First-principles data

Calculations on Ti6Ga2O (titanium gallium oxide) (Fm-3m) with Boltzmann equation in r2SCAN yield a fraction of the phonon thermal conductivity carried by interband tunneling at 300 K (r2SCAN BTE) of 2.84 %, a lattice thermal conductivity anisotropy ratio κ_max/κ_min at 300 K (BTE, r2SCAN) of 1.00, a lattice thermal conductivity along the least conductive direction at 300 K (BTE, r2SCAN) of 12.89 W/(m K), a mean ratio of phonon line width to phonon frequency at 300 K (DFT-BTE, r2SCAN) of 0.76 % and a lattice thermal conductivity (κxx + κyy + κzz)/3 at 300 K in r2SCAN of 12.9 W/(m K).
With Boltzmann equation in r2SCAN, we obtain for Al1 N3 Si1 Sr1 (P2_1) a fraction of the phonon thermal conductivity carried by interband tunneling at 300 K (r2SCAN BTE) of 1.60 %, a lattice thermal conductivity anisotropy ratio κ_max/κ_min at 300 K (BTE, r2SCAN) of 1.16, a lattice thermal conductivity along the least conductive direction at 300 K (BTE, r2SCAN) of 16.60 W/(m K), a mean ratio of phonon line width to phonon frequency at 300 K (DFT-BTE, r2SCAN) of 0.93 % and a mean κ_lat at T = 300 K obtained by solving the phonon Boltzmann equation with r2SCAN force constants of 18.32 W/(m K).
Experimentally, CaMgSiO4 (Pnma) has a thermal conductivity of 3.18 W/(m K) (monticellite, 298 K). Calculations on monticellite (CaMgSiO4) (Pnma) with Boltzmann equation in r2SCAN yield a fraction of the phonon thermal conductivity carried by interband tunneling at 300 K (r2SCAN BTE) of 6.26 %, a lattice thermal conductivity anisotropy ratio κ_max/κ_min at 300 K (BTE, r2SCAN) of 1.53, a lattice thermal conductivity along the least conductive direction at 300 K (BTE, r2SCAN) of 5.08 W/(m K), a mean ratio of phonon line width to phonon frequency at 300 K (DFT-BTE, r2SCAN) of 1.54 % and a mean κ_lat at T = 300 K obtained by solving the phonon Boltzmann equation with r2SCAN force constants of 6.83 W/(m K).
With Boltzmann equation in r2SCAN, we obtain for tetragonal ZrF4 a fraction of the phonon thermal conductivity carried by interband tunneling at 300 K (r2SCAN BTE) of 17.31 %, a mean ratio of phonon line width to phonon frequency at 300 K (DFT-BTE, r2SCAN) of 2.62 % and a lattice thermal conductivity (κxx + κyy + κzz)/3 at 300 K in r2SCAN of 4.61 W/(m K).
Calculations on PbTi2O6 (lead titanium oxide) (C2/m) with Boltzmann equation in r2SCAN yield a fraction of the phonon thermal conductivity carried by interband tunneling at 300 K (r2SCAN BTE) of 8.79 %, a maximum-to-minimum directional phonon thermal conductivity ratio at 300 K from the r²SCAN functional of 1.5, a lattice thermal conductivity along the least conductive direction at 300 K (r2SCAN) of 4.77 W/(m K), an average frequency-normalised phonon broadening at 300 K at the r2SCAN level of 3.1 % and a mean κ_lat at T = 300 K obtained by solving the phonon Boltzmann equation with r2SCAN force constants of 5.71 W/(m K).
Calculations on BaNb8O14 (barium niobium oxide) (Pbam) with Boltzmann equation in r2SCAN yield a fraction of the phonon thermal conductivity carried by interband tunneling at 300 K (r2SCAN BTE) of 6.85 %, a lattice thermal conductivity anisotropy ratio κ_max/κ_min at 300 K (BTE, r2SCAN) of 1.46, a lattice thermal conductivity along the least conductive direction at 300 K (BTE, r2SCAN) of 5.38 W/(m K), a mean ratio of phonon line width to phonon frequency at 300 K (DFT-BTE, r2SCAN) of 1.25 % and a lattice thermal conductivity (κxx + κyy + κzz)/3 at 300 K in r2SCAN of 6.52 W/(m K).
Experimentally, ZnSe (F-43m) has a thermal conductivity of 0.19 W/(cm K) (300 K, lattice part). Calculations on wurtzite ZnSe (P6_3mc) with Boltzmann equation in r2SCAN yield a fraction of the phonon thermal conductivity carried by interband tunneling at 300 K (r2SCAN BTE) of 0.31 %, a lattice thermal conductivity anisotropy ratio κ_max/κ_min at 300 K (BTE, r2SCAN) of 1.06, a lattice thermal conductivity along the least conductive direction at 300 K (BTE, r2SCAN) of 16.62 W/(m K), a mean ratio of phonon line width to phonon frequency at 300 K (DFT-BTE, r2SCAN) of 0.91 %, a mean κ_lat at T = 300 K obtained by solving the phonon Boltzmann equation with r2SCAN force constants of 16.94 W/(m K) and a mean phonon thermal conductivity κph at 300 K and 20 nm grain size calculated with the r2SCAN functional of 3.85 W/(m K).
Calculations on Be2 Ge1 P4 Si1 (I-4) with Boltzmann equation in r2SCAN yield a fraction of the phonon thermal conductivity carried by interband tunneling at 300 K (r2SCAN BTE) of 0.10 %, a lattice thermal conductivity anisotropy ratio κ_max/κ_min at 300 K (BTE, r2SCAN) of 1.07, a lattice thermal conductivity along the least conductive direction at 300 K (BTE, r2SCAN) of 72.40 W/(m K), a mean ratio of phonon line width to phonon frequency at 300 K (DFT-BTE, r2SCAN) of 0.25 % and a mean κ_lat at T = 300 K obtained by solving the phonon Boltzmann equation with r2SCAN force constants of 75.93 W/(m K).